{"compound": "Zr3Co2Ru", "space_group": "P4/mmm", "method": "r²SCAN", "DOS(EF) [per eV per atom]": 0.46}